Calculated properties

| Crystal | Space group | Case | Method | Remark | ω_max(Γ) [cm⁻¹] |
|---|---|---|---|---|---|
| AuZr7 | P4/mmm | - | PBEsol | without LO-TO splitting | 189 |
| MgScZn4 | Pmmm | - | HSE06 | without LO-TO splitting | 237 |
| MgSSeTe2Zn3 | Pm | - | MACE-MPA-0 (machine-learned potential) | without LO-TO splitting | 295 |
| AlLu | Pm-3m | uniaxial strain ε = +0.8% along [001] | HSE06 | without LO-TO splitting | 232 |
| HgCd4SeTe4 | R3m | - | Stillinger-Weber (force field) | without LO-TO splitting | 234 |
| Mo4NbRu | Cmm2 | - | PBEsol | without LO-TO splitting | 257 |
| AlB3Ga2N2P4 | Cm | ε_biax = +1.5% in the (001) plane, all other strains zero | PBEsol | without LO-TO splitting | 895 |
| Ti2PtPdGa2 | P-6m2 | at 12 GPa | HSE06 | without LO-TO splitting | 333 |
| Ag2V3 | I4/mmm | - | PET-OMat-S (machine-learned potential) | without LO-TO splitting | 306 |
| Sc6YN7 | I4/mmm | - | PET-OMAD-S (machine-learned potential) | without LO-TO splitting | 629 |
| Ta5Zn | P-62m | - | HSE06 | without LO-TO splitting | 186 |
| CGaHfSc2 | P4/mmm | - | PET-OMAD-S (machine-learned potential) | without LO-TO splitting | 556 |